Computed values

| formula | space group | system | functional | remark | result |
|---|---|---|---|---|---|
| wurtzite AlN | P63mc, #186 | complex formed by a substitutional Mg impurity at the Al site and a substitutional Si impurity at the Al site, charge 0, atom: N with 1 Si at 1.73 Å, 2 Al at 1.89 to 1.91 Å and 1 Mg at 2.07 Å, 1.7 Å from the defect | r2SCAN ΔSCF | such values missed their lab check | N 1s core-level binding energy shift from the defect-free crystal 0.17 eV; initial-state term of ΔEB(N 1s) (defective minus perfect crystal) 0.14 eV; ΔEB(N 1s) due to final-state effects (vs. the pristine host) 0.03 eV |
| hydrogen interstitial (H_i) in amorphous Ga-Zn oxide with Ga:Zn = 1:5 | - | 150-atom sample no. 6 | r2SCAN + transition-state theory | a learned potential made the glass; the activation energy is too high, to judge by measurements | common logarithm of the pre-exponential diffusion constant D₀ in cm² s⁻¹, charge state +1, 100 to 400 °C -1.9 |
| Al(CH3)2 on the Al/Sc-terminated (111) surface of Al3Sc at an initial CH3 coverage of 8.6 nm⁻² | - | 1.16 nm² cell | optB88-vdW//rev-vdW-DF2 | the same calculation in rev-vdW-DF2 missed its lab check on clean surfaces | reaction energy of formation from solid aluminum, gaseous CH4 and gaseous H2 1.31 eV; adsorption energy difference from the bare surface (positive if weaker) 1.16 eV |
| homogeneous gas-phase protolytic reaction between Sn(CH3)4 and HI producing Sn(CH3)3I and CH4 | - | - | r2SCAN-D4//ωB97X-D3(BJ) | the same calculation in ωB97M-V missed its lab check on activation energies | activation enthalpy ΔH‡ at 298 K for the singlet pathway from isolated reactants 57.3 kJ/mol |
| amorphous oxide of In and Ga in the atomic ratio 1:1 | - | O atom (bonded to 1 In and 2 Ga; 2.76 Å from the defect) at an O vacancy holding two H (charge 0; as two H on metals; the missing O was bonded to 3 In and 1 Ga; nearest metals In at 1.9 Å, In at 2.1 Å, Ga at 2.4 Å, In at 2.5 Å and In at 3.9 Å) | r2SCAN meta-GGA | such values missed their lab check; a learned potential made the glass | ¹⁷O NMR quadrupolar coupling parameter C_Q 4.38 MHz; EFG asymmetry parameter η 0.23 |
| CCHCHO* dissociation to CHCHC* + O* at the (111) surface of platinum | - | - | harmonic transition-state theory on RPBE//rev-vdW-DF2 | - | log₁₀ of the forward rate constant kf (s⁻¹) at 200 °C -10.3; log₁₀ of the forward rate constant kf (s⁻¹) at 300 °C -6.2; log₁₀ of the forward rate constant kf (s⁻¹) at 400 °C -3.4; log10 of the reverse rate constant in s⁻¹ at 300 °C, per site at unit coverages 3.5 |
| Ta2C | P-3m1, #164 | vacancy-mediated Cd diffusion, on Ta's site, paired with a vacancy of Ta, rich limits set by the pure elements or spontaneous vacancies, ignoring other compounds | r2SCAN meta-GGA | this method missed its lab check; diffusion in real samples may be far faster | Q with thermal equilibrium vacancies (Ta-rich limit) 8.37 eV; Q with thermal equilibrium vacancies (C-rich limit) 7.27 eV |
| α-SnO | P4/nmm, #129 | O vacancy, net spin 1 μB at charge +1 and 0 μB at charge 0 | HISS | one charge is never the lowest (negative U) | mass-weighted lattice relaxation ΔQ between the +1 and 0 charge states 3.19 amu^½ Å; largest atomic displacement between the +1 and 0 charge states 0.14 angstrom |
| gaseous SiMe(OEt)3 | - | name: triethoxy(methyl)silane | binary-encounter-Bethe (BEB) theory on Hartree-Fock orbitals with an ωB97M-V threshold | this method missed its lab check | maximum total ionisation cross section by electron impact 25.2 Å² |
| Si-I | - | complex formed by a substitutional In dopant and interstitial O, net spin 0 μB at charge +1 and 1 μB at charge 0 | r2SCAN meta-GGA | one charge would lose its carrier to a band; such values missed their lab check | free-to-bound emission linewidth at 0 K (electron capture in charge state +1) 0.15 eV |
| gas-phase reaction of CrO2Cl2 with HN(CH3)2 giving CrO2(N(CH3)2)Cl and HCl | - | - | ωB97X-D3(BJ) | - | change in entropy from reactants to products at 298 K and 1 bar -17.7 J/(mol K); ΔZPVE from reactants to products -12.3 kJ/mol |
| bilayer of α-In2Se3-type Ga2Te3 (fourfold side up) on α-In2Se3-type Ga2Te3 (fourfold side down) in AbBcA AbCcA stacking | - | sites lettered from the bottom, anions in capitals | DFT-LDA | not checked against measurements; rough, as the gap is nearly or fully closed; a layer's own planes slip at some shifts, so it may keep its form only by symmetry; a layer's own planes begin to slip between the stable stackings | energy relative to the AbBcA BcAaB stacking 152.55 meV per unit cell |